DFT-LDA run on SiSn [P63mc] finished: E − E(P3m1) = 14.05 meV per atom